Computed values

When the reaction OH* + iPrOH → OiPr* + H2O (iPrOH = isopropanol) on methylated amorphous SiO$_2$ with 2.8 × 10¹⁴ Si-CH$_3$/cm² and 1.4 × 10¹⁴ OH/cm² (SiOCH model) (cell footprint 1.45 nm²) is calculated with r²SCAN+rVV10 (remark: this method missed its lab check on barriers; one patch of a glass that a learned potential made; the slab may have a lower form), the activation barrier relative to the adsorbed state is 1.34 eV and the saddle-point energy relative to the isolated reactants is 0.49 eV.